We ran PET-MAD-S 1.6 (machine-learned potential) on KLi2F3 (potassium lithium fluoride) (I4/mmm) and found that its lowest zone-center optical phonon frequency (negative if imaginary) is 106.5 1/cm. We ran SOGGA on Al5As2Sb3 (R3m) and found that its harmonic average of the effective mass of holes over crystal directions is 0.212 m0. We ran PBEsol+DMFT on a neutral vacancy on the Fe sublattice in Mg2FeRh4Ge (magnesium iron rhodium germanide) (P4/mmm) (32 atoms per supercell) and found that its largest lasting magnetic moment of any d shell in the paramagnetic regime is 3.019 μ_B and its largest instantaneous d-shell moment m_inst is 3.145 μ_B. We ran r2SCAN on the (101) surface plane of Nb4GaGe (niobium gallium germanide) (P4/mcc) (8.0 Å thick) and found that its surface energy is 2.24 J m-2. When the (100) surface plane of intermetallic SrCuGa2Al (I-4m2) (6.3 Å thick) is calculated with r2SCAN, the surface energy is 1.05 J m-2. When a neutral Cl interstitial in CsCaMnCl6 (C2) (27-atom cell, from the pure elements) is calculated with r2SCAN+rVV10 (remark: doubtful: it includes the strain energy of another functional's geometry), the ΔE_f is -0.56 eV. We ran LDA on the (010) surface plane of Cs2Se (cesium selenide) (Fdd2) (4.8 Å thick) and found that its electron affinity is 1.38 eV. When the (100) surface plane of Mg4NiO5 (magnesium nickel oxide) (C2/m) (17.1 Å thick) is calculated with vdW-DF2, the magnetic moment per atom is 0.20 μB per atom. When a neutral vacancy on the Ir sublattice (next to 4 Ir and 6 Si) in Ir3PtNi4Si8 (iridium platinum nickel silicide) (Pm) (32-atom simulation cell, with respect to the elemental phases) is calculated with mBEEF (remark: doubtful: it includes the strain energy of another functional's geometry), the ΔE_f is 2.12 eV. When a (110) film of Pt3Ag7 (about 9 Å thick ({111} on the underlying cubic axes)) is calculated with LDA, the E_vac − E_F is 5.20 eV. When Li2O4Te (P4_122) is calculated with GW (G0W0 from r2SCAN), the calculated E_gap is 5.19 eV. When the (100) surface plane of GeO8SiSn2 (Imm2) (9.7 Å thick) is calculated with PBEsol, the IP is 7.26 eV. When a neutral vacancy on the S sublattice in PdSnS (palladium tin sulfide) (P2_13) (24-atom simulation cell, with respect to the elemental phases) is calculated with PBEsol, the ΔE_f is 2.21 eV. When TiV2C (titanium vanadium carbide) (Cmcm) is calculated with rMS-RPBEl, the average DOS within approximately ±0.2 eV of the Fermi level is 0.697 states/eV per atom. We ran BLYP on a Ge-for-Al substitution in intermetallic Ca4Zn2Al (R-3m) (1 out of 4) and found that its average DOS within approximately ±0.4 eV of the Fermi level is 0.695 states/eV per atom. When a Ta-for-Sc substitution in intermetallic YScCu2Ga2 (P-3m1) (1 out of 6) is calculated with PBEsol, the ΔE_sub is 1.34 eV. We ran r2SCAN on a Cl-for-N substitution in Zr4AlN2 (zirconium aluminum nitride) (Cmcm) (1 out of 8) (remark: doubtful) and found that its ΔE_sub is 2.62 eV. When a Cr-for-Pt substitution in intermetallic PtIn2 (Fm-3m) (1 out of 8) is calculated with TM (remark: doubtful: it includes the strain energy of another functional's geometry), the ΔE_sub is 2.92 eV. When a neutral vacancy on the Al sublattice (site 1 of 2) in TiAl3N4 (titanium aluminum nitride) (I4/mmm) (40 atoms per supercell) is calculated with HSE06, the average DOS within approximately ±0.4 eV of the Fermi level is 0.161 states/eV per atom. We ran r2SCAN on the (100) surface plane of intermetallic RuIr2Cu2Al4 (I-4m2) (6.1 Å thick) and found that its average DOS within approximately ±0.2 eV of the Fermi level is 0.526 states/eV per atom. We ran rVV10 on TaVSn2Se8 (tantalum vanadium tin selenide) (P-1) and found that its volume is 25.0 Å^3/atom. We ran HISS on a neutral W-on-Ta antisite in Ta3W5 (Im-3m) (32-atom cell) and found that its average DOS within approximately ±0.4 eV of the Fermi level is 0.439 states/eV per atom. We ran LAK on Mg4La2PdPt (Amm2) and found that its average DOS within approximately ±0.4 eV of the Fermi level is 0.512 states/eV per atom. When a neutral vacancy on the Ir sublattice in intermetallic Zr4IrPt (P4/mcc) (24-atom simulation cell, with respect to the elemental phases) is calculated with HSE06 (remark: doubtful: it includes the strain energy of another functional's geometry), the ΔE_f is 3.87 eV. We ran rVV10 on a neutral Se vacancy (site 1 of 2) in PtSeTe (C2/m) (36-atom cell, from the pure elements) and found that its ΔE_f is 1.64 eV. We ran vdW-DF-cx on a (110) thin film of intermetallic Zr4FeAg (approximately 9 Å thick) and found that its average DOS within approximately ±0.2 eV of the Fermi level is 0.981 states/eV per atom. We ran HSE06 on intermetallic La2Ni2Au (Cmmm) and found that its average DOS within approximately ±0.2 eV of the Fermi level is 0.603 states/eV per atom. When CSn2Y4 (I4/mmm) is calculated with HSE06 (remark: doubtful: it includes the strain energy of another functional's geometry), the E_f is -0.85 eV per atom. We ran HSE06 on the (001) surface of Li2O (Pnma) (11.7 Å film) and found that its IP is 4.74 eV. When the (110) surface plane of intermetallic Cr2Co (I4/mmm) (8.5 Å thick) is calculated with HSE12 (remark: doubtful: it includes the strain energy of another functional's geometry), the surface energy is 3.67 J m-2. We ran r2SCAN+SOC on TaB (tantalum boride) (Cmcm) and found that its average DOS within approximately ±0.4 eV of the Fermi level is 0.189 states/eV per atom. We ran LDA on AgBSe2 (P-1) and found that its calculated direct band gap is 1.035 eV.